First-principles data

formula	symmetry	expt.	functional	result
Hf2PNS	R-3m	-	r²SCAN+rVV10	heat of formation -1.70 eV/atom
Cr3Zn2N	P4132	-	GGA-PBEsol	volume per atom 10.8 Å³/atom
CrNi2Ir	I4/mmm	-	r²SCAN	volumetric mass density 12.53 g/cm^3; decomposition energy ΔEd (compound minus competing phases) 40 meV/atom; atomisation energy per atom 5.06 eV/atom; total density of states (TDOS) at EF 0.83 per eV per atom
Ti3Mn2N	R32	-	r²SCAN	magnetic moment 0.00 Bohr magnetons per atom
ScGa2N3	Imm2	-	r²SCAN	volume per atom 12.0 Å³/atom
Pb3TiO4	Pm	-	r²SCAN+U+rVV10	volumetric mass density 8.95 g/cm^3; decomposition energy ΔEd (compound minus competing phases) 60 meV/atom; total density of states (TDOS) at EF 0.07 per eV per atom
lithium gallium ditelluride	Pna21	LiGaTe2 (chalcopyrite, I-42d): band gap = 2.31 eV	r²SCANh	calculated bandgap energy 2.50 eV
NiCr2ZrO6	P-1	-	r²SCAN+U+rVV10	volume per atom 10.7 Å³/atom
YCr	Pbcm	-	r²SCAN	heat of formation 0.05 eV/atom
BiCuTiO4	P21/c	-	r²SCAN+rVV10	magnetic moment 0.00 Bohr magnetons per atom
Ca4C3	C2/m	-	r²SCAN	volumetric mass density 2.08 g/cm^3; decomposition energy ΔEd (compound minus competing phases) 10 meV/atom; atomisation energy per atom 4.64 eV/atom; total density of states (TDOS) at EF 0.36 per eV per atom
Be4HgZnP4	P-4m2	-	r²SCAN	volume per atom 15.9 Å³/atom